At the MACE-MPA-0+D3(BJ) (machine-learned potential) level, Al3AsIn3Sb5 (Pmm2, no. 25) shows a lowest optical phonon frequency at Γ (imaginary shown as negative) of 34.94 cm⁻¹.